Calculated properties

Crystal	Symmetry	System	Functional	Remark	Result
polar o-Hf0.5Zr0.5O2 with 6.25% of the cations replaced by Ga and 1.56% of the O sites left vacant as compensation	-	in-plane cell vectors of the polar phase's (111) plane scaled by +2% biaxial strain, own orientation of lowest energy, one special quasi-random Hf15Zr15Ga2O63 cell	HSE06 on r²SCAN+rVV10 geometries	not checked against measurements	calculated band gap (counting any defect levels) 5.06 eV
Si2CN4 (silicon carbodiimide nitride)	Aea2, No. 41	H_i	r2SCAN meta-GGA	-	Bader charge on H for defect charge state q = +1 0.43 e; Bader charge on H for defect charge state q = -1 -0.03 e